Simulation summary

PBEsol run on lithium metaplumbate(0 1 0) surface [C2/c, monoclinic], 9.3 Å thin film finished: calculated electronic band gap = 1.14 eV
B3LYP run on Rb3FeO3 [C2/m, monoclinic], fluorine atom occupying an oxygen lattice site (5-fold site), substituted fraction x = 1/12 finished: calculated largest spacing between adjacent energy levels near the Fermi level = 2.686 eV, calculated E_LUMO − E_HOMO = 2.686 eV, total spin moment m_s of the cell = 1 Bohr magnetons, maximum site-projected spin moment = 3.801 Bohr magnetons
HSE06 run on RbCuC2 [P42/mmc, tetragonal], neutral vacant carbon site, supercell of 32 atoms finished: calculated largest spacing between adjacent energy levels near the Fermi level = 2.620 eV, calculated E_LUMO − E_HOMO = 2.620 eV, total spin moment m_s of the cell = 2 Bohr magnetons, maximum site-projected spin moment = 0.735 Bohr magnetons
r2SCAN run on Cu8In3Sn [P3m1, trigonal], neutral indium-on-copper antisite defect (site 1 of 4), supercell of 36 atoms finished: density of states within about 0.4 eV of the Fermi energy = 0.252 states/eV per atom
HISS+SOC run on cesium tribromide(0 1 0) surface [Pnma, orthorhombic], 16.4 Å thin film finished: ionization energy = 7.13 eV
HSE06+D3(BJ) run on α-bismuth telluride, selenium atom occupying a tellurium lattice site (6-fold site), substituted fraction x = 1/21 finished: substitutional energy = -0.27 eV
r2SCAN run on CaPb4TeSe4 [I4/m, tetragonal] finished: energy relative to the composition-weighted average of CaPb4Te5 and CaPb4Se5 in their I4/m forms = 15.94 meV atom⁻¹
GAM run on TlMnAsI6(11-20) surface [P312, trigonal], 3.7 Å thin film finished: electron affinity χ = 4.10 eV
HSEsol run on strontium hexafluorogermanate(11-20) surface [R-3m, rhombohedral], 3.6 Å thin film (remark: doubtful: it includes the strain energy of another functional's geometry) finished: surface energy per unit area = 0.24 J/m2
HSE06 run on AgZnInSe3 [Cm], (010) surface, 4.1 Å film finished: electron affinity χ = 3.62 eV
r2SCAN run on Sn3Ge4 [P1, triclinic], manganese atom occupying a tin lattice site (site 2 of 6), substituted fraction x = 1/12 finished: density of states within about 0.4 eV of the Fermi energy = 0.148 states/eV per atom, spin polarization ratio near the Fermi energy = 24.12 %, total spin moment m_s of the cell = 3.506 Bohr magnetons, maximum site-projected spin moment = 3.907 Bohr magnetons
PBEsol run on W2Mo7Pt3 [Pm, monoclinic], neutral platinum-on-tungsten antisite defect, supercell of 24 atoms finished: mean outward relaxation of the nearest neighbours around the defect = -0.005 Å, maximum host-atom displacement = 0.051 Å
PBEsol run on Ni2MnIn [Fm-3m], (110) surface, 6.3 Å film finished: surface energy per unit area = 1.60 J/m2
HSE03+SOC run on ordered Ga0.25Al0.75P0.25Sb0.75(11-20) surface [R3m, rhombohedral], 6.4 Å thin film finished: calculated minimum direct band gap = 0.573 eV
r2SCAN+SOC run on LaPt2B2C [I4/mmm], Ge substituting for C, 1 in 5 (remark: doubtful: it includes the strain energy of another functional's geometry) finished: substitutional energy = 2.61 eV
r2SCAN run on CaF2 [Pnma], neutral F interstitial, 48-atom cell, Ca-rich finished: formation enthalpy = 7.56 eV